DFT results

| formula | symmetry | case | method | result | experimental value |
|---|---|---|---|---|---|
| triclinic Ga6P3As2Sb | #1 | - | MACE-MPA-0+D3(BJ) (machine-learned potential) | arithmetic mean of the Voigt and Reuss shear moduli 38.93 GPa; aggregate Young's modulus Y (VRH) 99.84 GPa; VRH Poisson's ratio 0.282; Vickers hardness (empirical model) 5.879 GPa; aggregate compressional wave velocity VP 5.139 km/s; transverse wave speed cT in a polycrystalline solid 2.831 km/s | - |
| rhombohedral CdZnSn2O6 | #146 | - | DFT (PBE) | arithmetic mean of the Voigt and Reuss shear moduli 37.53 GPa; aggregate Young's modulus Y (VRH) 102.6 GPa; C11 247.7 GPa; C12 122.8 GPa; C13 74.28 GPa | - |
| HgCdSSe | Pmm2 | - | PET-OMat-S (machine-learned potential) | arithmetic mean of the Voigt and Reuss shear moduli 15.51 GPa; aggregate Young's modulus Y (VRH) 41.87 GPa; VRH Poisson's ratio 0.350; aggregate compressional wave velocity VP 3.294 km/s; transverse wave speed cT in a polycrystalline solid 1.582 km/s; θD^el 173.6 K | - |
| trigonal Ga3P2As | #156 | on the lattice of In3P2As | GFN1-xTB (tight binding) | arithmetic mean of the Voigt and Reuss shear moduli 26.13 GPa; aggregate Young's modulus Y (VRH) 59.79 GPa; C11 64.39 GPa; C12 11.31 GPa; C13 8.46 GPa; C33 66.78 GPa | - |
| tetragonal Ba2Te3 | #109 | - | MACE-MPA-0 (machine-learned potential) | arithmetic mean of the Voigt and Reuss shear moduli 12.17 GPa; aggregate Young's modulus Y (VRH) 31.81 GPa; C11 58.75 GPa; C12 4.45 GPa; C13 17.44 GPa; C33 51.73 GPa | - |
| tetragonal Zn3SSe2 | #119 | - | DFT (PBEsol) | arithmetic mean of the Voigt and Reuss shear moduli 30.02 GPa; aggregate Young's modulus Y (VRH) 78.71 GPa; C11 117.7 GPa; C12 33.85 GPa; C13 57.01 GPa | - |
| trigonal HgZn5S3Se3 | #156 | - | Stillinger-Weber (force field) | arithmetic mean of the Voigt and Reuss shear moduli 30.93 GPa; aggregate Young's modulus Y (VRH) 81.70 GPa; C11 114.4 GPa; C12 54.28 GPa; C13 53.51 GPa; C33 132.8 GPa | - |
| rhombohedral Al2PSb | #160 | at 2 GPa | PET-OMat-S (machine-learned potential) | arithmetic mean of the Voigt and Reuss shear moduli 31.71 GPa; aggregate Young's modulus Y (VRH) 82.42 GPa; C11 113.5 GPa; C12 43.83 GPa; C13 43.44 GPa; C33 129.6 GPa | - |
| monoclinic La2ScYO6 | #14 | - | DFT (PBEsol) | arithmetic mean of the Voigt and Reuss shear moduli 70.61 GPa; aggregate Young's modulus Y (VRH) 184.0 GPa | - |
| Ba2TiSnO6 | Fm-3m | - | DFT (PBE) | arithmetic mean of the Voigt and Reuss shear moduli 94.29 GPa; aggregate Young's modulus Y (VRH) 233.4 GPa; C11 262.2 GPa; C12 91.42 GPa; C44 100.8 GPa | - |
| trigonal Co5Cu | #164 | - | MEAM (force field) | arithmetic mean of the Voigt and Reuss shear moduli 78.58 GPa; aggregate Young's modulus Y (VRH) 207.7 GPa; C11 316.4 GPa; C12 142.6 GPa; C13 130.1 GPa; C33 309.7 GPa | - |
| InTe-II | - | - | MACE-MPA-0 (machine-learned potential) | arithmetic mean of the Voigt and Reuss shear moduli 14.99 GPa; aggregate Young's modulus Y (VRH) 39.46 GPa; C11 66.46 GPa; C12 20.54 GPa; C44 11.19 GPa | - |
| orthorhombic WMoN2 | #38 | - | PET-OMAD-S (machine-learned potential) | arithmetic mean of the Voigt and Reuss shear moduli 119.1 GPa; aggregate Young's modulus Y (VRH) 320.2 GPa; maximum zone-centre vibrational frequency of the computational cell 541.6 cm-1; ΔE relative to the P-6m2 ordered structure (25% unlike pairs) 4.257 meV/atom; VRH Poisson's ratio 0.344; aggregate compressional wave velocity VP 6.259 km/s | - |
| rhombohedral Fe2CoMn | #166 | - | PET-OMat-S (machine-learned potential) | arithmetic mean of the Voigt and Reuss shear moduli 93.39 GPa; aggregate Young's modulus Y (VRH) 210.2 GPa; C11 255.8 GPa; C12 15.49 GPa; C13 -11.55 GPa; C33 350.0 GPa | - |
| orthorhombic Sn3GeO8 | #65 | - | DFT (PBE) | arithmetic mean of the Voigt and Reuss shear moduli 90.68 GPa; aggregate Young's modulus Y (VRH) 232.4 GPa; VRH Poisson's ratio 0.282; aggregate compressional wave velocity VP 6.779 km/s; transverse wave speed cT in a polycrystalline solid 3.738 km/s; θD^el 543.6 K | - |
| zinc-blende CdTe | - | - | DFT (PBE) | arithmetic mean of the Voigt and Reuss shear moduli 13.35 GPa; aggregate Young's modulus Y (VRH) 35.57 GPa; C11 46.35 GPa; C12 29.93 GPa; C44 18.48 GPa | shear modulus = 14.2 GPa, Young's modulus = 37 GPa (zincblende), C11 = 53.3 GPa (zinc blende), C12 = 36.8 GPa (298 K), C44 = 19.9 GPa (cubic, single crystal) |
| rhombohedral EuPbTe2 | #166 | - | SevenNet-0 (machine-learned potential) | arithmetic mean of the Voigt and Reuss shear moduli 19.82 GPa; aggregate Young's modulus Y (VRH) 49.48 GPa; C11 58.51 GPa; C12 16.31 GPa; C13 23.66 GPa; C33 50.66 GPa | - |
| trigonal Sc2InN3 | #164 | - | DFT (PBEsol) | arithmetic mean of the Voigt and Reuss shear moduli 124.9 GPa; aggregate Young's modulus Y (VRH) 310.6 GPa; C11 401.8 GPa; C12 112.5 GPa; C13 101.6 GPa | - |
| trigonal MgHgSe2 | #156 | - | DFT-LDA | arithmetic mean of the Voigt and Reuss shear moduli 14.02 GPa; aggregate Young's modulus Y (VRH) 38.67 GPa; C11 74.84 GPa; C12 47.73 GPa; C13 38.48 GPa | - |
| trigonal MgZnO2 | #156 | - | DFT (PBEsol) | arithmetic mean of the Voigt and Reuss shear moduli 42.83 GPa; aggregate Young's modulus Y (VRH) 115.8 GPa; total-energy difference E − E_Cm 1.40 meV/atom | - |
| trigonal HfSnS3Se | #156 | - | rVV10 | arithmetic mean of the Voigt and Reuss shear moduli 20.63 GPa; aggregate Young's modulus Y (VRH) 52.11 GPa; C11 118.7 GPa; C12 29.32 GPa; C13 12.55 GPa | - |
| tetragonal In2AlPSb2 | #119 | - | optB88-vdW | arithmetic mean of the Voigt and Reuss shear moduli 24.53 GPa; aggregate Young's modulus Y (VRH) 62.54 GPa; C11 83.20 GPa; C12 21.11 GPa; C13 34.61 GPa; C33 69.08 GPa | - |
| trigonal Al3NP2 | #156 | - | DFT-LDA | arithmetic mean of the Voigt and Reuss shear moduli 53.01 GPa; aggregate Young's modulus Y (VRH) 136.1 GPa; C11 173.7 GPa; C12 65.25 GPa; C13 57.56 GPa; C33 240.7 GPa | - |
| SiGe | P-3m1 | - | DFT (PBE) | arithmetic mean of the Voigt and Reuss shear moduli 53.65 GPa; aggregate Young's modulus Y (VRH) 129.5 GPa; C11 153.4 GPa; C12 40.28 GPa; C13 24.97 GPa; C33 175.3 GPa | - |